Crystal & Symmetry & System & Theory & Remark & Result \\
\hline
ruthenium metal & P6_3/mmc, no. 194 & substitutional Os on the Ru site at the maximum of the generalized stacking fault energy (GSFE) curve for 1/3[1-100] slip on the (0001) plane & r2SCAN & not checked against measurements & segregation energy at the site closest to the fault plane (negative = bound) 0.066 eV; minimum segregation energy among sites near the fault, negative if attractive -0.013 eV; Δγ per 1% of sites (dilute random solution estimate) 3.0 mJ/m² \\
non-crystalline In–Ga–Zn oxide with [In]:[Ga]:[Zn] = 1:3:2 & - & O atom (of a hydroxyl; neighbours Ga at 1.85 Å (which has 4 O), Zn at 2.00 Å (3 O); H at 0.983 Å; 0.98 Å from the defect) at interstitial H (charge -1; as a hydroxyl; nearest metals Ga at 2.5 Å, Zn at 2.5 Å, Ga at 2.6 Å, In at 3.0 Å and Zn at 3.4 Å) & r2SCAN & such values missed their lab check; a learned potential made the glass; metals trap two of the electrons, and in HSE06 such forms are almost never as stable as charge +1 & ¹⁷O quadrupolar coupling constant C_Q -6.15 MHz; electric field gradient asymmetry parameter 0.84 \\